Computed values

r2SCAN+rVV10 gives CuCrP2S6 in C2/c a sliding barrier ΔE_slide of 1.46 meV/Å^2 and a barrier height for layer gliding (at the higher-barrier gap where there are two) of 1.46 meV/Å^2. DFT-r2SCAN gives massicot (PbO) an abs(Ec↑ − Ec↓) of 0.00 eV, a vertical energy gap from the conduction band edge to the next band up of 0.19 eV, a minimum energy spacing between the highest and second-highest valence bands near the band edge of 0.05 eV, a hole effective mass in the lightest direction of 3.23 mₑ, a maximum eigenvalue of the hole effective-mass tensor of 3.72 mₑ and an energy separation between the VBM and the opposite-spin valence band edge of 0.00 eV. DFT-r2SCAN predicts that CoNi₆Cu intermetallic in R3̄m, No. 166 has a bulk elastic modulus of 208 GPa. DD-RSH-CAM with spin-orbit coupling predicts that LuGaO3 in P63cm has a calculated excess of the smallest direct bandgap over the fundamental bandgap at the DD-RSH-CAM level of 0.05 eV.